Simulation summary

LAK on r2SCAN geometries predicts that an O atom (bonded to 2 In and 1 Ga; 3.31 Å from the defect) at interstitial H (charge -1; as H on metal; nearest metals In at 1.9 Å, In at 2.0 Å, In at 2.3 Å, Ga at 3.2 Å and In at 3.3 Å) in indium gallium oxide (amorphous, 2 In per 1 Ga) (remark: such values missed their lab check; a learned potential made the glass; usually not the lowest form at this charge) has a ¹⁷O quadrupole coupling constant (C_Q) of 4.03 MHz.
binary-encounter-Bethe (BEB) theory on G0W0 levels//ωB97X-D3(BJ) gives gaseous SnClBr2 (name: dibromochlorotin) (remark: not checked against measurements) an electron-impact ionization rate constant (Maxwellian EEDF, T_e = 2 eV) of 4.9e-16 m³/s, an electron-impact ionization rate constant (Maxwellian EEDF, T_e = 3 eV) of 4.1e-15 m³/s, an electron-impact ionization rate constant (Maxwellian EEDF, T_e = 5 eV) of 2.7e-14 m³/s and an electron-impact ionization rate constant (Maxwellian EEDF, T_e = 10 eV) of 1.3e-13 m³/s.
r2SCAN on HSE06 geometries gives an aluminum substitutional on silicon paired with a boron substitutional on silicon in sinoite (Si2N2O) (charge -1, spin 1/2, about C1 symmetry, nucleus: Al with 1 O at 1.71 Å and 3 N at 1.80 to 1.90 Å, part of the defect, 1.9 Å from the atom with the most spin) an atomic spin population (Voronoi partitioning) of -0.002 electrons.
GGA-PBEsol gives the band of the antisymmetric C-H stretch of CH3 bonded to Al (4 modes per cell) at the reacting site before the step O-H* + O-AlMe2* → (O)2AlMe* + CH4 (earlier: AlMe3 monomer binds at O-H and loses Me as CH4) on a-InGaZnO4 (6.9 OH/nm²) (simulation cell of 1.2 nm²) (remark: one small patch, and a learned potential made the glass) a d_avg of the bonds involved in the stretching mode of 1.107 Å.
r2SCAN ΔSCF on r2SCAN+rVV10 geometries gives a surface Hf atom (bonded to 4 O and 2 F, and to Cl of the adsorbate; 0.9 Å below the adsorbate-free surface's top heavy atom) beside reacted SiCl4 (split into Cl3Si (on Hf and O) and Cl (on Hf)) on fluorinated monoclinic HfO2(001), with 7.6 bridging F per nm² (coverage 0.95 per nm²) (remark: its lab check passed, but had no case like this; one of several forms of this termination; the surface is metastable, as it has a lower form; its calibration, in a metal, may not carry over; other products may be lower; less sure for a transition metal in a compound) a Hf 4f7/2 core-level binding energy (CLBE, from the surface's pre-adsorption vacuum level, aligned to one measured peak) of 23.18 eV.
HSE gives a zirconium substitutional on yttrium paired with an oxygen interstitial in cubic Y2O3 (most stable geometry for each charge state) (remark: not checked against measurements) a formation enthalpy change ΔH_f of the defect (q = +1, E_F = E_VBM) at -1.5% hydrostatic volumetric strain of 9 meV, a formation enthalpy change ΔH_f of the defect (q = +1, E_F = E_VBM) at +1.5% hydrostatic volumetric strain of -8 meV, a formation energy relative to the unstrained crystal at -2% biaxial strain in the (001) plane, most stable orientation, defect charge +1, Fermi energy at the valence band edge of -25 meV, a formation energy relative to the unstrained crystal at +2% biaxial strain in the (001) plane, most stable orientation, defect charge +1, Fermi energy at the valence band edge of -29 meV, a strain-induced shift in formation energy for the lowest-energy defect orientation, uniaxial stress along [110], -1% strain, q = +1, E_F = E_VBM of -36 meV and a strain-induced shift in formation energy for the lowest-energy defect orientation, uniaxial stress along [110], +1% strain, q = +1, E_F = E_VBM of -53 meV.
r²SCAN predicts that B on Al's site next to interstitial H in wurtzite AlN [P63mc] (net spin 0 μB at charge +1 and 1 μB at charge 0) (remark: one charge is never the lowest (negative U)) has a mass-weighted displacement ΔQ between charge states +1 and 0 of 1.18 amu^½ Å and a largest atom displacement on changing charge state, +1/0 of 0.18 Å.
rev-vdW-DF2//r2SCAN+rVV10 gives the removal of one surface atom as NbH(g) on NbN(100) slab, initially bare, with H surface coverage of 20.6 atoms per square nanometre (cell area 0.78 nm²) (remark: not checked against measurements; a rebuilt layer, which a real surface needn't reach; an upper bound) a lowest removal energy found among the sites, with any ligands supplied by the surface of 8.78 eV.
ωB97M-V/SMD//B3LYP-D4 predicts that the silicon nitride wet-etch step in which H2O cleaves the Si-N bond of the model cluster SiF3-NHSiH3 in aqueous solution (extra explicit H2O: 2, medium: pure water, mechanism: associative) (remark: this method missed its lab check) has a relative Gibbs energy of the pre-reactive complex (25 °C, separated reactants as zero) of 21.4 kJ/mol, a G(TS1) − G(separated reactants) for Si–O formation at 25 °C of 25.2 kJ/mol, a ΔG of the first intermediate (adduct) vs. separated reactants at 25 °C of 7.4 kJ/mol, a G(TS2) − ΣG(isolated reactants) for the Si–O bond-forming step at 25 °C of 41.0 kJ/mol, a second-intermediate free energy referenced to the free reactants (adduct, 25 °C) of 38.8 kJ/mol and a TS3 free energy vs. free reactants (H transfer with Si-O bond rupture, 25 °C) of 39.8 kJ/mol.
r2SCAN ΔSCF on r2SCAN+rVV10 geometries gives an N atom (in C2H6N; bonded to 2 C, and to Ti of the surface) of the adsorbed product of the step Hf(NMe2)3* → Hf(NMe2)2* + NMe2* (earlier: Hf(NMe2)4 dissociates at its bond to NMe2) on TiN(100) (clean surface) (at a coverage of 0.86/nm²) (remark: not checked against measurements; the program warned about the relaxation's electronic state; the product may have lower forms) a N 1s core-level shift relative to N bonded to 2 C and Hf in gas-phase Hf(NMe2)4 (adsorbate-free surface's work function added) of -2.43 eV, an initial-state term of the nitrogen 1s core-level shift (CLS) after adding the adsorbate-free surface's work function, taking nitrogen bonded to 2 C and Hf in an isolated Hf[N(CH₃)₂]₄ molecule as zero of -0.23 eV and a final-state (screening) part of the N 1s shift (relative to N bonded to 2 C and Hf in gaseous Hf(NMe2)4, after adding the adsorbate-free surface's work function) of -2.20 eV.
rev-vdW-DF2 gives Ni substituting for one Mo atom at a depth of 1.2 Å in Si-terminated hexagonal MoSi2(10-11) (remark: this method missed its lab check on pure metals) a substitution energy relative to bulk Mo and ferromagnetic bulk Ni of 0.85 eV and an energy change on moving the impurity to this site from an equivalent site 4.6 Å below the surface of -0.77 eV.
r²SCAN gives O diffusion along the coincidence interface of W(001) with TiN(001) (matched at 8:9 surface cells, rotated by 45°, TiN strained by -0.2% and -0.2%) (remark: this method missed its lab check; an idealized interface) an energy of substitutional O relative to the lowest-energy O configuration there of 0.55 eV and an energy of the O interstitial relative to the lowest-energy O configuration there of 0.00 eV.
GGA-PBEsol predicts that a single Cu adatom on Al(111) with Ti in a quarter of its top layer (remark: the same calculation in r2SCAN+rVV10 missed its lab check on metal adatoms; the adatom is metastable, as it's lower once it enters or rearranges the surface; the added element's arrangement is assumed) has a ΔE_ads from the free atom (negative = exothermic) of -3.115 eV.
optB88-vdW//rev-vdW-DF2 predicts that the elementary step SiCl2CH3* → SiClCH3* + Cl* at the Si/Ti-terminated (0001) surface of Ti5Si3 (remark: not checked against measurements; the program warned about an electronic state) has a ΔE_rxn (species adsorbed separately) of -1.18 eV.
rev-vdW-DF2//r2SCAN+rVV10 predicts that the ligand transfer Cl* + Sn(acac)2 → acac* + SnCl(acac), which hands acac to a top La atom (originally bonded to 8 Cl) on (10-10) facet of LaCl3 (cell area 1.96 nm²) (remark: not checked against measurements) has a ΔE_ads before reaction (negative if bound) of -1.12 eV, a reaction energy from the separated reactants to the separated products of -0.71 eV, a ΔE_rxn (separated reactants → adsorbed products, before desorption) of -1.50 eV and a desorption energy (E_des) of the gas-phase product of 0.80 eV.
r2SCAN ΔSCF on r2SCAN+rVV10 geometries predicts that an N atom (in C11H22HfN3; bonded to 2 C and Hf, and to Ru of the surface) of reacted HfCp(NMe2)3 (split into C11H22HfN3 (on Al and Ru) and H (on Ru)) on bare RuAl(110) (coverage 1.00 per nm²) (remark: not checked against measurements; other products may be lower) has a core-level N 1s binding-energy shift (relative to N bonded to 2 C and Hf in gaseous HfCp(NMe2)3, a mean over 3 such atoms, after adding the adsorbate-free surface's work function) of 0.10 eV, an initial-state part of the N 1s shift (relative to N bonded to 2 C and Hf in gaseous HfCp(NMe2)3, a mean over 3 such atoms, after adding the adsorbate-free surface's work function) of 2.21 eV and a final-state (screening) part of the N 1s shift (relative to N bonded to 2 C and Hf in gaseous HfCp(NMe2)3, a mean over 3 such atoms, after adding the adsorbate-free surface's work function) of -2.11 eV.
rev-vdW-DF2 predicts that solid Ba2(C9H19N4)4 (C9H19N4 has SMILES CC(=CC(C)=NN(C)C)[N-]N(C)C) (P-1 molecular crystal with 1 formula unit in the primitive unit cell) (remark: this method missed its lab check on differences between like compounds; melting and decomposition are ignored; this method overstates metal-organics' vapor pressures, on average over tenfold; a very soft mode may overstate the entropy and pressure; this functional's sublimation energies depend on the pseudopotentials) has a log₁₀(P_sat/Pa) at 25 °C of -11.0, a log₁₀(P_sat/Pa) at 175 °C of -0.1, a log₁₀(P_sat/Pa) at 225 °C of 2.0, a log₁₀(P_sat/Pa) at 275 °C of 3.8 and a sublimation point at 1 Torr of 500 K.
r²SCAN gives a Zn atom (bonded to 4 O; 3.97 Å from the defect) at interstitial H (charge -1; as H on metal; nearest metals Ga at 1.5 Å, Ga at 2.6 Å, Zn at 2.9 Å, Zn at 3.0 Å and Ga at 3.1 Å) in gallium zinc oxide (amorphous, 1 Ga per 2 Zn) (remark: such values missed their lab check; a learned potential made the glass; usually not the lowest form at this charge; includes a lasting rearrangement of the glass) a zinc-67 quadrupolar coupling C_Q of 35.2 MHz and a η (EFG) of 0.49.
LAK ΔSCF on r2SCAN geometries gives a Ga atom (neighbours O at 1.93, 1.94, 1.98 and 1.99 Å; H at 1.58 Å; nearest metal Ga at 2.85 Å; 1.58 Å from the defect) at interstitial H (charge -1; as H on metal; nearest metals Ga at 1.6 Å, Ga at 2.1 Å, In at 2.9 Å, Ga at 3.0 Å and Ga at 3.0 Å) in indium gallium oxide (amorphous, 1 In per 5 Ga) (remark: not checked against measurements; a learned potential made the glass; usually not the lowest form at this charge; without the cell's charged background, about 0.2 eV higher per unit of positive charge) a ΔE_B(Ga 2p) with respect to the pristine-film Ga average of -0.58 eV.
DD-PBE0 + transition-state theory with r2SCAN prefactors gives interstitial H in a non-crystalline In-Ga-Mg mixed oxide (In:Ga:Mg = 1:1:1 by moles of metal) (154-atom supercell, sample 5) (remark: a learned potential made the glass; the activation energy is too high, to judge by measurements on In-Ga-Zn oxides) a log10 of the defect diffusivity in cm²/s, charge +1, 100 °C of -26.5, a log10 of the defect diffusivity in cm²/s, charge +1, 200 °C of -20.9, a log10 of the defect diffusivity in cm²/s, charge +1, 300 °C of -17.2 and a log10 of the defect diffusivity in cm²/s, charge +1, 400 °C of -14.6.
r2SCAN on HSE06 geometries gives a titanium substitutional on silicon paired with a hydrogen interstitial in 4H-SiC [P6_3mc, No. 186] (4H polytype, charge 0, spin 1/2, on the quasi-cubic site of Si, about Cs symmetry, nucleus: C with 4 Si at 1.89 to 1.91 Å, 5.15 Å from the atom with the most spin) (remark: this charge is never the stable one; in a test radical the isotropic part was over 25% off the all-electron value) an isotropic HFCC for ¹³C of 12.3 MHz and a ¹³C anisotropic hyperfine parameter b (A∥ = a + 2b) of 1.23 MHz.
HSE06 on r2SCAN geometries predicts that an O atom (bonded to 1 In and 3 Zn; 3.56 Å from the defect) at an O vacancy (charge +2; the missing O was bonded to 4 Zn; nearest metals Zn at 2.2 Å, Zn at 2.4 Å, Zn at 2.5 Å, Zn at 2.8 Å and Zn at 3.5 Å) in indium zinc oxide (amorphous, 1 In per 3 Zn) (remark: such values missed their lab check; a learned potential made the glass) has a ¹⁷O quadrupole coupling constant (C_Q) of 1.47 MHz.
PBEsol on HSE06 geometries predicts that a technetium substitutional on germanium in rutile GeO2 [P4_2/mnm, No. 136] (charge -1, spin 1, about D2h symmetry, nucleus: Tc with 6 O at 2.00 to 2.01 Å, part of the defect and with the most spin) (remark: not checked against measurements) has an e²qQ/h of ⁹⁹Tc of -43.5 MHz.
DD-RSH-CAM predicts that interstitial B in stibnite Sb2S3 [Pnma] has a d_NN(B–S) at q = +3 of 1.91 Å, a d_NN(B–S) at q = +1 of 1.88 Å and a d_NN(B–S) at q = -1 of 1.86 Å.